Computed values

r²SCAN run on LaYCuSi3 in Fmmm finished: Vzz(Cu) = 0.81 ×10²¹ V/m², asymmetry parameter η of the Cu EFG tensor = 0.56, unsigned quadrupole coupling constant (QCC) of Cu = 4.33 MHz, highest Cu NQR frequency = 2.27 MHz